First-principles data

We ran r²SCAN+rVV10 on perovskite VHoO₃ (remark: 4f moments left out) and found that its maximum magnetic moment on an individual atom is 1.49 μB. As measured, it has an ordered moment of 3 μB (distorted perovskite, for Ho, 4.2 K, neutron diffraction).